Simulation summary

hydroxyl-terminated α-Al<sub>2</sub>O<sub>3</sub>(0001) at a bridging OH coverage of 15.3 nm⁻², C atom (in a molecule with no bond to the surface; bonded to 2 H, N and C; one of 8 alike) of intact adsorbed Hf(NEt2)4, surface coverage 0.73 nm⁻² / r2SCAN on r2SCAN+rVV10 geometries / Bader charge on C in the ground state 0.41 e / final-state partial charge on C from Bader analysis, including the charge of the core hole -0.74 e / adsorbate Bader electron gain in the core-hole state (overstates charge transfer) 0.07 / difference between the highest and lowest initial-state C 1s shifts of like atoms 0.45 eV
pristine β-Si<sub>3</sub>N<sub>4</sub>(0001), C atom (in CF2; bonded to 2 F, and to N of the surface) of reacted CF4 (split into CF2 (on N) and 2 × F (on Si)), surface coverage 0.67 nm⁻² / r2SCAN on r2SCAN+rVV10 geometries (remark: the surface is metastable, as it has a lower form; other products may be lower; less sure, as electrons probably drifted into a level that the hole pulls down) / final-state partial charge on C from Bader analysis, including the charge of the core hole 0.87 e / adsorbate Bader electron gain in the core-hole state (overstates charge transfer) 1.51
p(2×2) asymmetric-dimer reconstruction of clean Ge(100), C atom (bonded to 3 H and Al, and to Ge of the surface) of intact adsorbed AlMe3, surface coverage 0.78 nm⁻² / r2SCAN on r2SCAN+rVV10 geometries (remark: at best metastable, as a reacted form is lower) / Bader charge on C in the ground state -0.67 e / final-state partial charge on C from Bader analysis, including the charge of the core hole -1.35 e / adsorbate Bader electron gain in the core-hole state (overstates charge transfer) 0.43
Ru(0001), with a quarter layer of O in hcp hollows (2×2), C atom (bonded to H and C, and to 2 Ru of the surface; one of 2 alike) of intact adsorbed C2H2, coverage 0.99 per nm² / r2SCAN on r2SCAN+rVV10 geometries / Bader charge on C in the ground state -0.27 e / final-state partial charge on C from Bader analysis, including the charge of the core hole -1.16 e / adsorbate Bader electron gain in the core-hole state (overstates charge transfer) 1.00